formula; symmetry; method; optical reflectivity R at 450 nm [%]; optical reflectivity R at 550 nm [%]; optical reflectivity R at 633 nm [%]; optical reflectivity R at 650 nm [%]
CuCoZr₂Ge₂; P3m1, no. 156; DFT-r2SCAN; 49; 53; 53; 53